transition-state theory on HSE06-D3(BJ)//r2SCAN+rVV10 run on OH-terminated amorphous SiO2 (4.1 OH nm⁻²), AlCl3 adsorbed, surface cell area 1.45 nm² (remark: not checked against measurements; one patch of a glass that a learned potential made; the reference surface relaxed to a lower form; the slab has a lower form) finished: Arrhenius activation energy of molecular desorption at 250 °C = 1.83 eV, decadic logarithm of the molecular desorption rate constant in s⁻¹ at 150 °C = -4.7, decadic logarithm of the molecular desorption rate constant in s⁻¹ at 250 °C = -0.5, decadic logarithm of the molecular desorption rate constant in s⁻¹ at 350 °C = 2.3, decadic logarithm of the molecular desorption rate constant in s⁻¹ at 450 °C = 4.4
transition-state theory on optB88-vdW//r2SCAN+rVV10 run on amorphous Si3N4 film surface with NH2 and NH site densities of 4.3 and 4.3 nm⁻², respectively, MoCl5 adsorbed on a full inhibitor layer of 1,2,4-triazole (bound by triazole + NH2* → C2H2N3* + NH3; 3.4 per nm²), less one molecule per cell,, surface cell area 1.16 nm² (remark: not checked against measurements; one patch of a glass that a learned potential made; the slab has a lower form; with estimated vibrations) finished: Arrhenius activation energy of molecular desorption at 400 °C = 1.64 eV, decadic logarithm of the molecular desorption rate constant in s⁻¹ at 250 °C = 2.4, decadic logarithm of the molecular desorption rate constant in s⁻¹ at 400 °C = 5.9, decadic logarithm of the molecular desorption rate constant in s⁻¹ at 550 °C = 8.1
transition-state theory on optB88-vdW//r2SCAN+rVV10 run on clean ruthenium (0001) surface, HfCl4 adsorbed on a full inhibitor layer of iodoethane (bound by EtI → C2H4* + I* + ½ H2; 2.5 per nm²), less one molecule per cell,, surface cell area 1.57 nm² (remark: not checked against measurements; with estimated vibrations) finished: Arrhenius activation energy of molecular desorption at 250 °C = 2.24 eV, decadic logarithm of the molecular desorption rate constant in s⁻¹ at 150 °C = -9.1, decadic logarithm of the molecular desorption rate constant in s⁻¹ at 250 °C = -4.0, decadic logarithm of the molecular desorption rate constant in s⁻¹ at 350 °C = -0.5
transition-state theory on optB88-vdW//r2SCAN+rVV10 run on clean tungsten (110) surface, MoCl5 adsorbed on a full inhibitor layer of trimethoxy(propyl)silane (bound by Si(nPr)(OMe)3 → SiC5H13O2* + CH2O* + ½ H2; 2.0 per nm²), less one molecule per cell,, surface cell area 1.48 nm² (remark: not checked against measurements; its electronic state is in doubt; the reference layer relaxed to a lower form; with estimated vibrations) finished: Arrhenius activation energy of molecular desorption at 400 °C = 6.14 eV, decadic logarithm of the molecular desorption rate constant in s⁻¹ at 250 °C = -40.5, decadic logarithm of the molecular desorption rate constant in s⁻¹ at 400 °C = -27.3, decadic logarithm of the molecular desorption rate constant in s⁻¹ at 550 °C = -18.9
transition-state theory on optB88-vdW//r2SCAN+rVV10 run on OH-terminated amorphous Al2O3 (7.2 OH nm⁻²), trimethylgallium adsorbed on a full inhibitor layer of (dimethylamino)trimethylsilane (bound by SiMe3(NMe2) + H* → SiC3H9* + C2H7N; 2.7 per nm²), surface cell area 1.11 nm² (remark: not checked against measurements; one patch of a glass that a learned potential made; the slab has a lower form; with estimated vibrations) finished: Arrhenius activation energy of molecular desorption at 250 °C = 0.65 eV, decadic logarithm of the molecular desorption rate constant in s⁻¹ at 150 °C = 8.4, decadic logarithm of the molecular desorption rate constant in s⁻¹ at 250 °C = 9.9, decadic logarithm of the molecular desorption rate constant in s⁻¹ at 350 °C = 10.8